Calculated properties

Li2AgIn (space group Fm-3m, #225) was studied in DFT (LDA), where its E_f equals -0.31 eV atom⁻¹.

Within MACE-MPA-0 (machine-learned potential), Zn4SeSTe2 (space group P2/m, #10) (remark: without LO-TO splitting) is found to have a maximum zone-center phonon frequency (no LO-TO splitting) of 184 cm⁻¹.